Computed values

r2SCAN+rVV10 with HSE06 band edges run on Fm-3m NaBr(100) on R-3m CuRhO2(01-12) finished: VBO (NaBr − CuRhO₂) = -2.18 eV, CBO (NaBr − CuRhO₂) = 0.865 eV
r2SCAN+rVV10 with HSE06 band edges run on P63mc PbI2(0001) [4H polytype] on P-3m1 Pd3P2S8(0001) finished: VBO (PbI₂ − Pd₃P₂S₈) = 0.568 eV, CBO (PbI₂ − Pd₃P₂S₈) = 0.243 eV
r2SCAN+rVV10 with HSE06 band edges run on monoclinic Y₂SiO₅(111̄)/orthorhombic RbO(011) finished: VBO (Y₂SiO₅ − RbO) = -2.23 eV, CBO (Y₂SiO₅ − RbO) = 0.832 eV
r2SCAN+rVV10 with HSE06 band edges run on cubic Rb₂O(100)/cubic Ca₃BiN(110), lattice match 3 finished: VBO (Rb₂O − Ca₃BiN) = -2.02 eV, CBO (Rb₂O − Ca₃BiN) = 0.0190 eV
r2SCAN+rVV10 with HSE06 band edges run on cubic CaS(100)/tetragonal CdGeAs₂(100) finished: VBO (CaS − CdGeAs₂) = -1.88 eV, CBO (CaS − CdGeAs₂) = 1.06 eV
r2SCAN+rVV10 with HSE06 band edges run on cubic AgCl(100)/tetragonal SrWO₄(001) finished: VBO (AgCl − SrWO₄) = 1.83 eV, CBO (AgCl − SrWO₄) = -1.76 eV
r2SCAN+rVV10 with HSE06 band edges run on I41/amd HfSiO4(101) on F-43m GaN(110) finished: VBO (HfSiO₄ − GaN) = -2.30 eV, CBO (HfSiO₄ − GaN) = 1.99 eV
r2SCAN+rVV10 with HSE06 band edges run on orthorhombic AlInN₂(100) [wurtzite (11-20)]/tetragonal Si₃Ge(110) [diamond structure (100)] finished: VBO (AlInN₂ − Si₃Ge) = -1.32 eV, CBO (AlInN₂ − Si₃Ge) = 0.366 eV
r2SCAN+rVV10 with HSE06 band edges run on cubic BaSe(100)/cubic GaSb(110) finished: VBO (BaSe − GaSb) = -1.37 eV, CBO (BaSe − GaSb) = 0.685 eV
r2SCAN+rVV10 with HSE06 band edges run on F-43m GaAs(100) on Pnma LaYO3(100) finished: VBO (GaAs − LaYO₃) = 3.05 eV, CBO (GaAs − LaYO₃) = -2.00 eV
r2SCAN+rVV10 with HSE06 band edges run on bixbyite Dy₂O₃(110)/α-CaF₂(110) (remark: 4f levels left out) finished: VBO (Dy₂O₃ − CaF₂) = 2.87 eV, CBO (Dy₂O₃ − CaF₂) = -1.13 eV
r2SCAN+rVV10 with HSE06 band edges run on P63/mmc InSe(0001) on P-3m1 La2O3(0001) finished: VBO (InSe − La₂O₃) = 0.548 eV, CBO (InSe − La₂O₃) = -3.60 eV